When Al4GaN2As3 (11-20) (R3m, #160) (7.3 Å thick film) is calculated with HSE (remark: doubtful: it includes the strain energy of another functional's geometry), the surface energy is 0.04 J/m².